When YLuAl2O6 (No. 164) is calculated with DD-r²SCANH, the calculated Eg^dir is 6.912 eV.